r²SCAN predicts that C on P's site next to Sn on In's site in zinc-blende InP (F-43m) (charge 0, atom: C with 1 Sn at 2.18 Å and 3 In at 2.27 Å, part of the defect) has a ground-state Bader charge of C of -1.21 e.
r²SCAN on r²SCAN+rVV10 geometries gives a C atom (bonded to H, 2 C and Hf; one of 5 alike) of intact adsorbed HfCp(NMe2)3 on bare (110) face of GaAs (adsorbed at a surface density of 0.74 × 10¹⁴ per cm²) a ground-state Bader charge of C of -0.27 e, a Bader charge on C in the core-hole state, including the charge of the hole of -1.33 e, a gain in QTAIM electron population of the adsorbate due to the core hole (exaggerates the charge transfer) of 0.14 and a max–min spread in initial-state C 1s chemical shifts among like atoms of 0.15 eV.
r²SCAN on r²SCAN+rVV10 geometries predicts that a C atom (in C9H21O3Ti; bonded to H, O and 2 C; one of 3 alike) of the adsorbed product of the step O-H* + Ti(OiPr)4 → O-Ti(OiPr)3* + iPrOH on hydroxyl-covered monoclinic HfO2(001) with a bridging OH density of 7.6 × 10¹⁴ cm⁻² (adsorbed at a surface density of 0.95 × 10¹⁴ per cm²) (remark: the product may have lower forms) has a ground-state Bader charge of C of 0.60 e, a Bader charge on C in the core-hole state, including the charge of the hole of -0.51 e, a gain in QTAIM electron population of the adsorbate due to the core hole (exaggerates the charge transfer) of 0.16 and a max–min spread in initial-state C 1s chemical shifts among like atoms of 0.27 eV.
r²SCAN on r²SCAN+rVV10 geometries predicts that a C atom (bonded to 3 H and C) of intact adsorbed HNEtMe on bare TiN(100) (coverage 0.86 per nm²) has a ground-state Bader charge of C of -0.02 e.
r²SCAN on r²SCAN+rVV10 geometries gives a C atom (in CO; bonded to O, and to Ir of the surface; one of 2 alike) of reacted dicobalt hexacarbonyl tert-butylacetylene (split into C10H9Co2O4 (on Ir), 2 × CO (on Ir) and H (on Ir)) on bare Ir(111) (coverage 0.63 per nm²) (remark: other products may be lower) a ground-state Bader charge of C of 0.96 e, a Bader charge on C in the core-hole state, including the charge of the hole of 0.25 e and a gain in QTAIM electron population of the adsorbate due to the core hole (exaggerates the charge transfer) of 1.13.
r²SCAN on r²SCAN+rVV10 geometries predicts that a C atom (in C8H21HfO4; bonded to 3 H and C; C-C 1.51 Å) of reacted Hf(OEt)4 (turned into C8H21HfO4 (with H from the slab, on Ru)) on Ru(0001), with a full layer of H in fcc hollows (coverage 0.63 per nm²) (remark: other products may be lower; the hole is probably overscreened in this small cell) has a Bader charge on C in the core-hole state, including the charge of the hole of -1.11 e and a gain in QTAIM electron population of the adsorbate due to the core hole (exaggerates the charge transfer) of 0.29.
r²SCAN on r²SCAN+rVV10 geometries gives a C atom (in C5H7O2; bonded to H and 2 C, and to Rh of the surface) of the adsorbed product of the step Cu(acac)2 → Cu(acac)* + acac* on clean (111) surface of rhodium (adsorbed at a surface density of 1.01 × 10¹⁴ per cm²) (remark: the product may have lower forms) a ground-state Bader charge of C of -0.11 e, a Bader charge on C in the core-hole state, including the charge of the hole of -1.14 e and a gain in QTAIM electron population of the adsorbate due to the core hole (exaggerates the charge transfer) of 0.89.
r²SCAN on r²SCAN+rVV10 geometries predicts that a C atom (bonded to O and W, and to 3 W of the surface; C-O 1.27 Å, C-W 2.23 Å, C-surface W 2.08 to 2.65 Å) of intact adsorbed W(CO)6 on clean (110) surface of tungsten (adsorbed at a surface density of 0.88 × 10¹⁴ per cm²) (remark: partly dissociated, with a bond stretched by over 18%; at best metastable, as a reacted form is lower) has a ground-state Bader charge of C of 0.09 e, a Bader charge on C in the core-hole state, including the charge of the hole of -0.55 e and a gain in QTAIM electron population of the adsorbate due to the core hole (exaggerates the charge transfer) of 1.06.
r²SCAN on r²SCAN+rVV10 geometries gives a C atom (bonded to 3 H and C; 1.8 Å above the adsorbate-free surface's top heavy atom) of intact adsorbed GaEt3 on clean m-ZrO2(-111) (adsorbed at a surface density of 0.75 × 10¹⁴ per cm²) a ground-state Bader charge of C of 0.02 e, a Bader charge on C in the core-hole state, including the charge of the hole of -1.10 e and a gain in QTAIM electron population of the adsorbate due to the core hole (exaggerates the charge transfer) of 0.11.
r²SCAN on r²SCAN+rVV10 geometries predicts that a C atom (in C2H6GaO; bonded to 2 H, C and Ga) of the adsorbed product of the step O-GaEt2* + H2O → O-GaEt(OH)* + C2H6 (earlier: GaEt3 binds at O-H and loses Et as C2H6) on OH-terminated bixbyite In2O3(111) with a bridging OH density of 3.4 nm⁻² (adsorbed at a surface density of 0.56 × 10¹⁴ per cm²) (remark: the product may have lower forms) has a ground-state Bader charge of C of -0.38 e, a Bader charge on C in the core-hole state, including the charge of the hole of -1.17 e and a gain in QTAIM electron population of the adsorbate due to the core hole (exaggerates the charge transfer) of 0.17.
r²SCAN on r²SCAN+rVV10 geometries gives a C atom (bonded to 3 H and N; one of 3 alike) of intact adsorbed NMe3 on non-crystalline SiO2 carrying 4.1 fluorine atoms per nm² of surface (adsorbed at a surface density of 0.69 × 10¹⁴ per cm²) (remark: one small patch, and a learned potential made the glass; the surface is metastable, as it has a lower form) a ground-state Bader charge of C of 0.25 e, a Bader charge on C in the core-hole state, including the charge of the hole of -0.79 e, a gain in QTAIM electron population of the adsorbate due to the core hole (exaggerates the charge transfer) of 0.08 and a max–min spread in initial-state C 1s chemical shifts among like atoms of 0.05 eV.
r²SCAN on r²SCAN+rVV10 geometries gives a C atom (bonded to 2 H, O and C) of intact adsorbed EtOH on hydroxylated α-Al2O3(0001), with 5.1 terminal OH and 5.1 bridging OH per nm² (coverage 0.73 per nm²) (remark: a bond of the surface opens) a ground-state Bader charge of C of 0.49 e, a Bader charge on C in the core-hole state, including the charge of the hole of -0.58 e and a gain in QTAIM electron population of the adsorbate due to the core hole (exaggerates the charge transfer) of 0.12.